Calculated properties

IrPdCuGa in F-43m, -1% (001) biaxial strain
functional: PET-MAD-S 1.6 (machine-learned potential)
volume: 13.3 Å³/atom